DFT results

We ran r2SCAN with HSE06 band edges on interstitial O in (H3O)LiSO4 (space group Pna21) (in the growth that favours it most) and found that its energy of defect formation with the Fermi level at the gap centre is 1.84 eV.